Calculated properties

Crystal	Space group	System	Functional	Remark	Result
α-Al2O3	R-3c	As on O's site, net spin 0 μB at charge +5 and 1 μB at charge +4	r²SCAN	it has rearranged away from the named sites; an unsure charge correction; such values missed their lab check	Franck–Condon relaxation energy in charge state +5 after a vertical transition from charge state +4 1.19 eV; Huang-Rhys parameter for charge state +5, from the relaxed geometry of charge state +4 20; energy of the effective phonon mode at charge +5, 1D configuration coordinate for the +5/+4 transition 50 meV; Franck–Condon relaxation energy in charge state +4 after a vertical transition from charge state +5 1.24 eV; Huang-Rhys parameter for charge state +4, from the relaxed geometry of charge state +5 20; energy of the effective phonon mode at charge +4, 1D configuration coordinate for the +5/+4 transition 52 meV
diamond cubic Si	Fd-3m	vanadium interstitial complexed with gold on a lattice site, spin state with total moment 2 μB for defect charge +2 and 1 μB for defect charge +1	r²SCAN	may be a broken-symmetry spin state; one charge would lose its carrier to a band; such values missed their lab check	Franck–Condon relaxation energy in charge state +2 after a vertical transition from charge state +1 0.06 eV; Huang-Rhys parameter for charge state +2, from the relaxed geometry of charge state +1 2.7; energy of the effective phonon mode at charge +2, 1D configuration coordinate for the +2/+1 transition 21 meV; Franck–Condon relaxation energy in charge state +1 after a vertical transition from charge state +2 0.06 eV; Huang-Rhys parameter for charge state +1, from the relaxed geometry of charge state +2 2.8; energy of the effective phonon mode at charge +1, 1D configuration coordinate for the +2/+1 transition 22 meV
4H-SiC	P63mc	Al_Si–Al_Si complex, hh configuration (hexagonal Si site + hexagonal Si site), total magnetic moment 1 μB for q = -1 and 0 μB for q = -2	DD-r2SCAN	the pair isn't bound at some charges; such values missed their lab check	Franck–Condon relaxation energy in charge state -1 after a vertical transition from charge state -2 0.29 eV; Huang-Rhys parameter for charge state -1, from the relaxed geometry of charge state -2 4.3; energy of the effective phonon mode at charge -1, 1D configuration coordinate for the -1/-2 transition 56 meV; Franck–Condon relaxation energy in charge state -2 after a vertical transition from charge state -1 0.38 eV; Huang-Rhys parameter for charge state -2, from the relaxed geometry of charge state -1 5.2; energy of the effective phonon mode at charge -2, 1D configuration coordinate for the -1/-2 transition 65 meV
HfZrO4	Pc	interstitial N, net spin 0 μB at charge +3 and 1 μB at charge +2, in a metastable form at charge +2	HISS	such values missed their lab check	Franck–Condon relaxation energy in charge state +3 after a vertical transition from charge state +2 2.26 eV; Franck–Condon relaxation energy in charge state +2 after a vertical transition from charge state +3 4.07 eV